Computed values

[r²SCAN] epsilon-VO(PO₄) (Cc), (010)-oriented surface: VBM depth below vacuum = 8.40 eV